- reaction Ir(cod)(Cp)* → Ir(Cp)* + cod* on Ir(111) precovered with 5.6 NH per nm², 1.61 nm² cell, cod: 1,5-cyclooctadiene: harmonic transition-state theory on optB88-vdW//rev-vdW-DF2 (remark: the same calculation in rev-vdW-DF2 missed its lab check on clean surfaces' barriers; the layer has a lower arrangement that the search missed; the search may have missed a lower arrangement of the layer; DFT didn't follow the whole path; may be too fast, as any rise to the separated fragments isn't counted) 200 °C forward rate constant, log10(k/s⁻¹) -8.5, 300 °C forward rate constant, log10(k/s⁻¹) -4.6, 400 °C forward rate constant, log10(k/s⁻¹) -1.8, log10 of the unblocked reaction probability per gas-surface encounter at 300 °C (no blocking by the layer) -12.1
- N2O* → N2* + O* on Rh(111) at a MeCp precoverage of 1.9 nm⁻², 1.57 nm² of surface per periodic cell: harmonic transition-state theory on rev-vdW-DF2 (remark: this method missed its lab check on clean surfaces' barriers) 200 °C forward rate constant, log10(k/s⁻¹) 12.5, 300 °C forward rate constant, log10(k/s⁻¹) 12.6, 400 °C forward rate constant, log10(k/s⁻¹) 12.8, log10 of the reverse reaction rate per site in s⁻¹ at unit coverages and 300 °C -7.9, log10 of the unblocked reaction probability per gas-surface encounter at 300 °C (no blocking by the layer) 0.0
- the reaction Ru(EtCp)(dmpd)* → Ru(EtCp)* + dmpd* on Ru(10-15) precovered with 1.2 dmpd per nm², 1.69 nm² cell, dmpd: 2,4-dimethylpentadienyl: harmonic transition-state theory on optB88-vdW//rev-vdW-DF2 (remark: the same calculation in rev-vdW-DF2 missed its lab check on clean surfaces' barriers; may be too fast, as any rise to the separated fragments isn't counted) 200 °C forward rate constant, log10(k/s⁻¹) 11.6, 300 °C forward rate constant, log10(k/s⁻¹) 11.8, 400 °C forward rate constant, log10(k/s⁻¹) 12.0, log10 of the unblocked reaction probability per gas-surface encounter at 300 °C (no blocking by the layer) 0.0